MnAl (space group Pm-3m), Pt substituting for Mn, 25% Pt | LDA (VWN) | density of states within about 0.4 eV of the Fermi level: 0.930 states/eV per atom | spin polarisation near the Fermi level: -49.25 % | net spin moment of the cell: 4.96 μB | largest spin moment on one atom: 1.755 μB